DFT results

Crystal & Space group & Theory & Result \\
\hline
SnLi₃ & #225 & GGA-PBEsol & density 3.36 g/cm³; states at Fermi level 0.32 per eV per atom \\
Tl₂HgPd₃ & #191 & r²SCAN & density 12.04 g/cm³; energy above competing phases 1 meV/atom; cohesive energy 3.06 eV/atom; states at Fermi level 0.37 per eV per atom \\
CuCoTi₂ & #123 & r²SCAN & net moment 0.01 μB/atom \\
PaH2 & I4/mmm & r²SCAN & volume 11.3 Å³/atom \\
Zn₅K₂Sb₄ & #121 & r²SCAN & density 5.22 g/cm³; cohesive energy 2.05 eV/atom; states at Fermi level 0.034 per eV per atom \\
zircon VLuO₄ & - & an independent-particle absorption spectrum (r2SCAN, shifted to HSE06's gap) & photon energy at which absorption reaches 1 per μm 4.75 eV; electronic permittivity by independent particles 4.31; long-wave birefringence by independent particles 0.161; long-wave refractive index by independent particles 2.08; birefringence at 589 nm, if that lies below the direct gap 0.175; refractive index at 589 nm, if that lies below the direct gap 2.13 \\
Ge₂SbTe₃Cl & #160 & r2SCAN+rVV10 with independent particles and HSE06's gap & electronic permittivity by independent particles 25.63; spread of the onset of absorption between polarisations 0.28 eV; absorption coefficient at 589 nm 72.48 per μm \\
SnCsI₂Cl & #62 & r2SCAN+rVV10 & mean mass of the heavier carrier 0.21 mₑ \\